Calculated properties

crystal	case	theory	remark	initial-state Ga 1s binding-energy shift (relative to its element's mean in the defect-free film) [eV]	initial-state Ga 1s binding-energy shift (relative to the same atom without the defect) [eV]
low-density a-InGaZnO<sub>4</sub> (ρ = 4.75 g/cm³)	Ga atom (bonded to 4 O; 3.57 Å from the defect) at interstitial H (charge +1; as a hydroxyl; nearest metals Zn at 2.6 Å, In at 2.6 Å, In at 2.7 Å, Ga at 3.3 Å and Ga at 3.6 Å)	r2SCAN	not checked against measurements; a learned potential made the glass; includes a lasting rearrangement of the glass; without the cell's charged background, about 0.2 eV higher per unit of positive charge; with the core hole its sign may differ	-0.17	0.09